Computed values

In6WO12 [R-3], +2.4% uniaxial strain along [0001]; r²SCAN; mean ε_trans -0.765 %
tetragonal AgLaSbF [P4/nmm, No. 129], -3% uniaxial strain along [001]; r²SCAN; mean ε_trans 1.000 %
CrAu2 [I4/mmm], +1.2% uniaxial strain along [001]; GGA-PBEsol; mean ε_trans -0.479 %
LiNbO3-type TaLiO3, -1% uniaxial strain along [1-100]; HSE; mean ε_trans 0.202 %
tetragonal AlIr6Zr [P4/mmm, No. 123], -2% uniaxial strain along [001]; r²SCAN; mean ε_trans 0.775 %
La9Co2NiBi3 [P-3m1], +1.2% uniaxial strain along [1-100]; r²SCAN; mean ε_trans -0.288 %
BaLa2MgS5 [I4/mcm], +2% uniaxial strain along [110]; r²SCAN; mean ε_trans -0.476 %
hexagonal RuSc6Te2 [P-62m, No. 189], -0.75% uniaxial strain along [1-100]; r²SCAN; mean ε_trans 0.600 %
trigonal B2Al2NP3 [P3m1, No. 156], -0.5% uniaxial strain along [11-20]; r²SCAN; mean ε_trans 0.078 %
trigonal SnTi2S3Se3 [P3m1, No. 156], -1% uniaxial strain along [1-100]; r2SCAN+rVV10; mean ε_trans 0.243 %
rhombohedral NiCO3 [R-3c, No. 167], +1% uniaxial strain along [1-100]; r²SCAN (remark: not the ground state); mean ε_trans -0.310 %
BeCd3S4 [I-42m], +2% uniaxial strain along [110]; HSE; mean ε_trans -0.657 %